{"formula": "trigonal GaInNSb (11-20)", "sg": "P3m1", "case": "7.7 Å slab", "xc": "RPBE+D3", "electron affinity [eV]": 4.20}
{"formula": "Al3As2Sb", "sg": "P3m1", "case": "(11-20) surface, 10.3 Å film", "xc": "HSE06", "electron affinity [eV]": 4.24}
{"formula": "w-AlN (10-10)", "case": "8.1 Å slab", "observed": "AlN (wurtzite, P63mc): electron affinity = 1.9 eV (298 K)", "xc": "HSE06@PBE", "electron affinity [eV]": 2.67}
{"formula": "tetragonal HfO2 (100)", "sg": "P4_2/nmc", "case": "8.9 Å slab", "observed": "HfO2 (phase not stated): electron affinity = 2.5 eV", "xc": "HSE06@PBE", "electron affinity [eV]": 1.36}
{"formula": "ZrSn2S6", "case": "neutral Sn vacancy in a sheet, 27-atom cell", "xc": "PBE", "remark": "doubtful", "electron affinity [eV]": 5.29}
{"formula": "cubic AsIn (001)", "sg": "Pa-3", "case": "3.8 Å slab", "observed": "AsIn (F-43m): electron affinity = 4.9 eV (300 K)", "xc": "PBE", "electron affinity [eV]": 3.61}
{"formula": "rhombohedral Al2NP (11-20)", "sg": "R3m", "case": "3.5 Å slab", "xc": "vdW-DF", "electron affinity [eV]": 3.10}
{"formula": "Sc2Sb2S3Te3", "sg": "Cm", "case": "sheet, 1 layer", "xc": "PBE+D3(BJ)", "remark": "doubtful", "electron affinity [eV]": 4.18}